Simulation summary

MnNiTl$_{2}$O$_{6}$ (space group R3)
functional: r2SCAN+U
electron DOS mass: 0.21 m₀
DOS effective mass m$_{d}$* for holes: 3.96 m₀
minimum energy separation to the next conduction band for states near the CBM: 1.42 eV
effective electron mass m$_{n}$* in the direction of lowest mass: 0.25 m₀
heaviest principal electron mass: 0.36 m₀
energy separation between the CBM and the opposite-spin conduction band edge: 0.04 eV

Pd$_{3}$TeO$_{6}$ (space group C2/m)
functional: HSE
computed energy band gap: 1.7 eV

In$_{2}$CuAgS$_{4}$ (space group R3m)
functional: ensemble Monte Carlo (on r2SCAN's valleys corrected by HSE06)
remark: with imaginary phonons left out, with the atoms held under strain, still rising where the simulation ends
maximum of the electron velocity–field curve: 0.97 10⁷ cm/s

PF3 (space group P63mc)
functional: HSE06+D3
net magnetic moment μ: 0.0 Bohr magnetons per atom

Ru$_{3}$Sr$_{7}$O$_{13}$ (space group P4/mmm)
functional: r²SCAN
computed energy band gap: 0.0 eV

orthorhombic-I zirconium dioxide (space group Pbca), (121) surface
functional: r²SCAN
E$_{vac}$ − E$_{VBM}$: 7.0 eV

HfLuN$_{2}$ (space group R$\bar{3}$m)
functional: r²SCAN
r2SCAN square-wire resistivity ρ (w = 8 nm, T = 300 K): 26.6 μΩ-cm

Mo$_{3}$V$_{2}$ (space group R$\bar{3}$m)
functional: r²SCAN
net magnetic moment μ: 0.0 Bohr magnetons per atom

CrVWO6 (space group P42nm)
functional: r²SCAN
cell volume per atom: 10 Å³ per atom

InK$_{6}$P$_{2}$ (space group I4/mcm)
functional: r2SCAN+rVV10, from the optical spectrum
free-carrier plasma frequency ω$_{p}$: 2.01 eV

BiTh3Te2 (space group P-3m1)
functional: isotropic Eliashberg theory in PBEsol
superconducting T$_{c}$ within the isotropic approximation to Eliashberg theory: 0.0 K

TaSnBa$_{2}$O$_{6}$ (space group Fm$\bar{3}$m)
functional: r²SCAN
density: 7.44 g/cm3
decomposition energy ΔE$_{d}$ (compound minus competing phases): 137 meV atom⁻¹
cohesive energy of the solid: 6.01 eV per atom

Cu$_{2}$SrNaSb$_{2}$ (space group P$\bar{3}$m1)
functional: r2SCAN+rVV10
cell volume per atom: 25 Å³ per atom

Cd$_{2}$Pb$_{3}$O$_{8}$ (space group P6$_{3}$mc)
functional: r2SCANh
net magnetic moment μ: 0.0 Bohr magnetons per atom

Nb2B2C (space group P-6m2)
functional: r²SCAN
net magnetic moment μ: 0.0 Bohr magnetons per atom

AlZn$_{2}$Cu$_{6}$ (space group P$\bar{3}$m1)
functional: r²SCAN
net magnetic moment μ: 0.0 Bohr magnetons per atom

palladium dioxide (space group Pa$\bar{3}$), (211) surface
functional: r2SCAN+rVV10
E$_{surf}$: 1.7 J m⁻²

WMg$_{3}$N$_{4}$ (space group Pmn2$_{1}$)
functional: r²SCAN
ε$_{∞}$: 4.57
min ω$_{opt}$(Γ): 124 cm⁻¹
highest phonon frequency at Γ with the non-analytical term correction: 917 cm⁻¹
average frequency of the IR-active modes: 416 cm⁻¹

Si$_{2}$AsP (space group P$\bar{6}$m2), temperature: 300
functional: Boltzmann equation in the hybrid HSE06+D3
average lattice thermal conductivity at 300 K from the Boltzmann transport equation (HSE06): 58.81 W/m-K
κ$_{L}$ along the lowest-κ direction at 300 K (HSE06, BTE): 2.88 W/m-K
highest-to-lowest directional ratio of lattice thermal conductivity κ$_{l}$ at 300 K obtained by solving the BTE with HSE06: 30.11
phonon ⟨Γ/ω⟩ at 300 K (HSE06, BTE): 0.35 %
relative coherence contribution to the lattice thermal conductivity at 300 K (BTE, HSE06): 0.10 %

La$_{3}$Sb$_{2}$Te (space group Immm)
functional: r2SCAN+rVV10
cell volume per atom: 35 Å³ per atom

Na$_{2}$N (space group Fmmm)
functional: rev-vdW-DF2
density: 1.35 g/cm3
total density of states (TDOS) at E$_{F}$: 0.534 per eV per atom

BeBCN$_{3}$ (space group P1)
functional: HSE
computed energy band gap: 3.3 eV

InCsSb$_{2}$As$_{2}$ (space group C222$_{1}$), temperature: 600, bands: hse06, carriers: electrons, doping: 19
functional: strained cells' stresses (r2SCAN+rVV10)
longitudinal modulus used as AMSET input: 36 GPa

CdBe4Te5 (space group P-4m2)
functional: r2SCAN+rVV10
Debye sound velocity: 2.73 km s⁻¹
highest acoustic velocity v$_{max}$ over all propagation directions: 4.53 km s⁻¹
lowest elastic wave velocity along any direction: 2.11 km s⁻¹
Z$_{ac}$ (polycrystalline): 22.9 MRayl
amorphous limit of the lattice thermal conductivity at 300 K from the Cahill model: 0.57 W/m-K

Be3GePN5 (space group P1)
functional: r²SCAN
cell volume per atom: 8 Å³ per atom

BiNaCs (space group I4/mmm), (001) surface
functional: r²SCAN
E$_{surf}$: 0.1 J m⁻²

Ni$_{4}$SiB (space group P2$_{1}$/m), (10$\bar{1}$) surface, non-spin-polarized
functional: r²SCAN
E$_{vac}$ − E$_{F}$: 5.0 eV

orthorhombic MgCuO2 (space group Cmme)
functional: r2SCAN+U
cell volume per atom: 9 Å³ per atom

NaSrTiReO6 (space group P4mm)
functional: r²SCAN
remark: the magnetic order is undecided
maximum atomic magnetic moment μ$_{max}$: 0.27 Bohr magnetons
saturation magnetization: 0.00 T
absolute DOS spin polarization at E$_{F}$: 0.00 %
E(lowest non-FM order) − E(FM): -4 meV per magnetic atom

Cu$_{2}$Sr$_{4}$O$_{7}$ (space group P2$_{1}$/c)
functional: phonons at Γ and the response to a field (r2SCAN+U)
DC dielectric constant specified in the AMSET settings: 14.0
effective energy of the polar optical phonons: 43 meV

PtBa$_{3}$ (space group Pnma)
functional: r²SCAN
density: 5.57 g/cm3
decomposition energy ΔE$_{d}$ (compound minus competing phases): 84 meV atom⁻¹
cohesive energy of the solid: 3.44 eV per atom
total density of states (TDOS) at E$_{F}$: 0.80 per eV per atom

Ba3Ir (space group Cmcm)
functional: optB86b-vdW
enthalpy of formation: -0.2 eV per atom